Computed values

formula & space group & case & theory & remark & result \\
\hline
TiW4 & C2/m & (100) surface, 12.8 Å film & PBE & - & electronic density of states near the Fermi level (within about 0.2 eV) 0.684 states/eV per atom \\
ThCo2As2 & - & (100) film, about 8 Å thick (on the ordered crystal's own axes) & LDA & - & electronic density of states near the Fermi level (within about 0.2 eV) 0.803 states/eV per atom; degree of spin polarisation around E_F 4.08 %; largest on-site spin moment 0.350 μ_B \\
tetragonal BaSrRuO4 & No. 107 & (100) facet, 7.8 Å film & PBEsol & - & electronic density of states near the Fermi level (within about 0.2 eV) 0.646 states/eV per atom \\
La & - & (0001) film, about 9 Å thick, with Y for the outermost La & r2SCAN & - & electronic density of states near the Fermi level (within about 0.2 eV) 2.443 states/eV per atom \\
monoclinic W3Ge2Si4 & No. 12 & - & PBE & - & electronic density of states near the Fermi level (within about 0.2 eV) 0.113 states/eV per atom \\
tetragonal La2Ni2In & No. 127 & (100) facet, 3.8 Å film & PBEsol & doubtful & electronic density of states near the Fermi level (within about 0.2 eV) 0.748 states/eV per atom \\
tetragonal TiCrN2 & No. 123 & - & WC & - & electronic density of states near the Fermi level (within about 0.2 eV) 0.363 states/eV per atom; mean carrier speed at the Fermi energy 5.237 10⁵ m/s; degree of spin polarisation around E_F -9.03 %; largest on-site spin moment 2.274 μ_B \\
WC-type NbN & P-6m2 & (11-20) surface, 11.8 Å film & LDA & - & electronic density of states near the Fermi level (within about 0.2 eV) 0.425 states/eV per atom \\
rhombohedral MgAl & No. 166 & - & PBE & - & electronic density of states near the Fermi level (within about 0.2 eV) 0.416 states/eV per atom; mean carrier speed at the Fermi energy 12.02 10⁵ m/s \\
2H-TaS2 & P63/mmc & sheet, 3 layers & PBE+D3(BJ) & - & electronic density of states near the Fermi level (within about 0.2 eV) 0.745 states/eV per atom \\
bcc gold & - & (111) facet, 8.4 Å film & WC & - & electronic density of states near the Fermi level (within about 0.2 eV) 0.377 states/eV per atom \\
PtCu2 & P-3m1 & - & PBE & - & electronic density of states near the Fermi level (within about 0.2 eV) 0.371 states/eV per atom; mean carrier speed at the Fermi energy 8.055 10⁵ m/s \\
Ca (calcium) & - & (110) surface slab, about 10 Å thick, with Sr for the outermost Ca & PBEsol & - & electronic density of states near the Fermi level (within about 0.2 eV) 1.440 states/eV per atom \\
orthorhombic Fe2PtPd & No. 47 & (110) facet, 4.3 Å film & PBE & - & electronic density of states near the Fermi level (within about 0.2 eV) 0.909 states/eV per atom; degree of spin polarisation around E_F -56.72 %; largest on-site spin moment 3.002 μ_B \\
rhombohedral HfZrCN & No. 160 & - & PBEsol & - & electronic density of states near the Fermi level (within about 0.2 eV) 0.245 states/eV per atom; mean carrier speed at the Fermi energy 8.491 10⁵ m/s \\
tetragonal CuO (copper(II) oxide) & No. 131 & (101) facet, 5.1 Å film & PBEsol & - & electronic density of states near the Fermi level (within about 0.2 eV) 0.654 states/eV per atom \\